Crystal  System  Functional  Remark  Result
wurtzite-type Al0.75Sc0.25N with gallium substituted on 8.33% of the cation sites  stress-free, one quasi-random Al32Sc12Ga4N48 cell  r2SCAN+rVV10  -  average Born effective charge of N perpendicular to the c axis -2.71 e; mean Z*33 of N (3 ∥ c) -2.86 e
CH3 adsorbed on Ru(0001) precovered with 1.3 (EtCp) per nm²  1.59 nm² cell  optB88-vdW//rev-vdW-DF2  the same calculation in rev-vdW-DF2 missed its lab check on clean surfaces  adsorption energy ΔE_ads (exothermic negative) -2.20 eV
gaseous Zr(MeCp)2(OMe)  name: methoxobis(methylcyclopentadienyl)zirconium  binary-encounter-Bethe (BEB) theory on Hartree-Fock orbitals with an ωB97M-V threshold  not checked against measurements; Hartree-Fock's electronic state may differ from DFT's  total cross section for ionization by electron impact at 8 eV 0.676 Å²; total cross section for ionization by electron impact at 10 eV 2.00 Å²; total cross section for ionization by electron impact at 12 eV 3.90 Å²; total cross section for ionization by electron impact at 15 eV 7.06 Å²; total cross section for ionization by electron impact at 20 eV 14.2 Å²; total cross section for ionization by electron impact at 30 eV 25.0 Å²
a-SiO2 with OH:Si = 1:6 (Si36O75H6 cell)  reaction Si-OH + H2 → Si-H + H2O of one molecule with one Si-OH bond, at one 1.62 Å bond picked for a low transition state, with the attacked Si bonded to 4 O, and the leaving O to 1 H and 1 Si at an angle of 118° to the bond  r2SCAN+rVV10  not checked against measurements; the glass is a bond-switching model  E(pre-reaction complex) − E(empty glass) − E(free molecule) 0.03 eV
clean Si(111)-2×2 with adatoms  band of the twist of SiH2 bonded to Cl and Si (one mode per cell) at the reacting site after the step SiH2Cl2(g) → SiH2Cl* + Cl* (at an adatom and the nearest rest atom (bare Si and bare Si)), 1.5 nm² cell  r2SCAN+rVV10  the product may have lower forms  harm. freq. 686 cm-1; harmonic frequency of the deuterated isotopologue (D replacing H) 493 cm-1
amorphous Al2O3 with 7.2 OH per nm²  reaction TiCl4 → TiCl3* + Cl*, 1.11 nm² cell, gas at 10 Pa  transition-state theory on HSE06-D3(BJ)//r2SCAN+rVV10  r2SCAN+rVV10 missed its lab check on sticking probabilities; an unconfirmed saddle; one patch of a glass that a learned potential made; other bonds change too; the saddle may be that of another motion; the slab has a lower form; with estimated vibrations  log10 of the rate constant from the adsorbed state in s⁻¹ at 250 °C 8.1
perovskite SrTiO3 with 1 Ba for Sr in 4 formula units  (001) film clamped to the lattice of SrMoO3, space group Pmm2, pseudocubic axes a ≤ b  r2SCAN+rVV10  this method missed its lab check; for one orientation of the dopants; the cell is polar, so this may be a frozen ferroelectric's response; r2SCAN+rVV10 missed a lab check of how strain shifts anatase's soft mode; omits the quantum motion that keeps real SrTiO3 non-polar  soft-mode frequency along the a axis 119 cm-1; soft phonon frequency for polarization along b 119 cm-1; frequency of the soft mode polarized along c 97 cm-1; proportion of the ionic dielectric response along a arising from the soft phonon 0.19; soft-mode fraction of the ionic dielectric tensor component ε_ion,bb 0.19; soft-mode fraction of the ionic dielectric tensor component ε_ion,cc 0.67
a-InGaZnO (In:Ga:Zn = 3:1:1)  In atom (bonded to 5 O; 3.55 Å from the defect) at an O vacancy holding two H (charge 0; as two H on metals; the missing O was bonded to 2 In and 2 Zn; nearest metals Zn at 1.9 Å, In at 2.2 Å, Zn at 2.5 Å, In at 2.5 Å and Zn at 3.0 Å)  r2SCAN meta-GGA  not checked against measurements; a learned potential made the glass; with the core hole its sign may differ  initial-state contribution to the In 1s binding energy shift from the average over In atoms in the defect-free film -0.07 eV; initial-state indium 1s core-electron binding energy minus that of the same atom without the defect -0.04 eV